Computed values

Crystal & Symmetry & experiment & Functional & r2SCAN band gap without spin-orbit coupling [eV] \\
\hline
KFeAlH$_6$ & P312 & - & r2SCAN meta-GGA & 1.77 \\
C$_{10}$H$_{21}$Br$_2$N$_3$ & P2$_1$ & - & r2SCAN meta-GGA & 4.29 \\
Rb$_2$Mg(TeO$_3$)$_2$ & R-3m & - & r2SCAN meta-GGA & 4.33 \\
K$_3$Zn$_2$Cl$_2$F$_5$ & I4/mmm & - & r2SCAN meta-GGA & 4.81 \\
K5AuBr4 & C2/m & - & r2SCAN meta-GGA & 3.80 \\
C$_{10}$H$_{10}$N$_2$O$_8$S$_2$Zn & P-1 & - & r2SCAN meta-GGA & 2.79 \\
LiAg$_3$HfS$_4$ & P-43m & - & r2SCAN meta-GGA & 1.83 \\
SrSnO$_3$ & C222$_1$ & SrSnO3 (perovskite, Pnma): optical gap 4.06 eV & r2SCAN meta-GGA & 2.82 \\
C$_{21}$H$_{16}$O$_3$ & P2$_1$ & - & r2SCAN meta-GGA & 2.84 \\
K$_2$PdTeSe & Imm2 & - & r2SCAN meta-GGA & 0.91 \\
BaAu$_2$GeS$_4$ & I222 & - & r2SCAN meta-GGA & 1.06 \\
AgSc5Se8 & F-43m & - & r2SCAN meta-GGA & 1.49 \\
Rb$_2$UO$_2$I$_4$ & C2/m & - & r2SCAN meta-GGA & 1.47 \\
BiSnF$_7$ & P2$_1$/c & - & r2SCAN meta-GGA & 4.63 \\
NaHS$_3$ & P2$_1$ & - & r2SCAN meta-GGA & 1.97 \\
alpha-Bi$_2$Te$_3$ & - & band gap 0.15 eV (tellurobismuthite) & r2SCAN meta-GGA & 0.72 \\